Zr2Pd3Au (P4mm) by r2SCAN => electrons per atom (filled shells, Zr 4d) 2.9, band centre from the Fermi level (filled shells, Zr 4d) -2.61 eV, electrons per atom (filled shells, Pd 4d) 9.2, band centre from the Fermi level (filled shells, Pd 4d) -3.19 eV, electrons per atom (filled shells, Au 5d) 9.5, band centre from the Fermi level (filled shells, Au 5d) -5.17 eV
Pb2MgUO6 (P21/c) by r2SCAN => electrons per atom (filled shells, Pb 6s) 1.8, band centre from the valence band top (filled shells, Pb 6s) -5.89 eV, electrons per atom (filled shells, Pb 6p) 0.9, band centre from the valence band top (filled shells, Pb 6p) -3.42 eV, electrons per atom (filled shells, U 6d) 1.8, band centre from the valence band top (filled shells, U 6d) -4.29 eV
VCoIrAl (F-43m, cubic) by r2SCAN => electrons per atom (filled shells, V 3d) 3.9, band centre from the Fermi level (filled shells, V 3d) -2.45 eV, electrons per atom (filled shells, Co 3d) 7.8, band centre from the Fermi level (filled shells, Co 3d) -2.22 eV, electrons per atom (filled shells, Ir 5d) 8.0, band centre from the Fermi level (filled shells, Ir 5d) -3.82 eV
TlScSe2 (P6_3/mmc, hexagonal) by r2SCAN+rVV10 => electrons per atom (filled shells, Tl 6s) 1.9, band centre from the valence band top (filled shells, Tl 6s) -5.33 eV, electrons per atom (filled shells, Tl 6p) 1.0, electrons per atom (filled shells, Sc 3d) 1.6, electrons per atom (filled shells, Se 4p) 4.7, band centre from the valence band top (filled shells, Se 4p) -2.97 eV
LiTlNpBr5 (C2/c, monoclinic) by r2SCAN+U => electrons per atom (filled shells, Tl 6s) 2.0, band centre from the valence band top (filled shells, Tl 6s) -4.22 eV, electrons per atom (filled shells, Tl 6p) 0.7, electrons per atom (filled shells, Np 6d) 1.7, electrons per atom (filled shells, Np 5f) 4.2, band centre from the valence band top (filled shells, Np 5f) -0.43 eV
K2CoPt2S4 (C2/m, monoclinic) by r2SCAN => electrons per atom (filled shells, K 3p) 6.0, band centre from the valence band top (filled shells, K 3p) -14.79 eV, electrons per atom (filled shells, Co 3d) 7.7, band centre from the valence band top (filled shells, Co 3d) -1.82 eV, electrons per atom (filled shells, Pt 5d) 8.7, band centre from the valence band top (filled shells, Pt 5d) -3.42 eV
C9H16N2O6 (Cc, monoclinic) by r2SCAN+rVV10 => electrons per atom (filled shells, N 2p) 3.8, band centre from the valence band top (filled shells, N 2p) -5.61 eV
NiPtCuAl (F-43m, cubic) by r2SCAN => electrons per atom (filled shells, Ni 3d) 9.0, band centre from the Fermi level (filled shells, Ni 3d) -1.81 eV, electrons per atom (filled shells, Pt 5d) 9.1, band centre from the Fermi level (filled shells, Pt 5d) -4.26 eV, electrons per atom (filled shells, Cu 3d) 9.7, band centre from the Fermi level (filled shells, Cu 3d) -2.91 eV
C12H14N2O3S3 (P-1, triclinic) by r2SCAN+rVV10 => electrons per atom (filled shells, N 2p) 3.5, band centre from the valence band top (filled shells, N 2p) -4.50 eV, electrons per atom (filled shells, S 3p) 3.0, band centre from the valence band top (filled shells, S 3p) -4.21 eV
FeCo5Al4 (P4/mmm) by r2SCAN => electrons per atom (filled shells, Fe 3d) 6.6, band centre from the Fermi level (filled shells, Fe 3d) -3.37 eV, electrons per atom (filled shells, Co 3d) 8.0, band centre from the Fermi level (filled shells, Co 3d) -2.10 eV, electrons per atom (filled shells, Al 3p) 2.4, band centre from the Fermi level (filled shells, Al 3p) -4.35 eV
CsCdInCl6 (P312, trigonal) by r2SCAN+rVV10 => electrons per atom (filled shells, In 5p) 1.4, electrons per atom (filled shells, Cl 3p) 5.6, band centre from the valence band top (filled shells, Cl 3p) -1.12 eV
Ni4Rh4Ga (I4/mmm, tetragonal) by r2SCAN => electrons per atom (filled shells, Ni 3d) 8.8, band centre from the Fermi level (filled shells, Ni 3d) -1.93 eV, electrons per atom (filled shells, Rh 4d) 8.3, band centre from the Fermi level (filled shells, Rh 4d) -2.93 eV, electrons per atom (filled shells, Ga 4s) 1.2, band centre from the Fermi level (filled shells, Ga 4s) -7.58 eV